Simulation summary

* SnGeSeTe (11-20) (space group R3m), 6.3 Å film: DFT (PBEsol) EA 4.22 eV
* alpha-quartz GeO2 (space group P3221), (0001) surface, 5.7 Å film: optB88-vdW EA 6.42 eV
* BCT-zinc oxide (110), 13.7 Å film: HSE06@PBE EA 4.66 eV [experimental value: ZnO (wurtzite, P63mc): electron affinity 4.35 eV]
* Al4P2AsSb (010) (space group Cm), 10.1 Å film: HSE06@PBE EA 4.28 eV
* Ge3N4, (0001) film, about 8 Å thick, with Sb for the outermost N: r2SCAN meta-GGA EA 4.47 eV
* pilsenite (Bi4Te3) (space group R-3m), (11-20) facet, 8.9 Å film: PBE+D3 EA 3.94 eV
* AgCl, (110) film, about 10 Å thick: vdW-DF-cx EA 4.38 eV
* CrSiTe3 (chromium silicon telluride) (space group R-3), 2D sheet, 2 layers: r2SCAN meta-GGA EA 4.48 eV